Hf2RhAu [P4/mmm] was studied in DFT (LDA) (remark: doubtful: it includes the strain energy of another functional's geometry), where its ΔHf equals -0.66 eV per atom.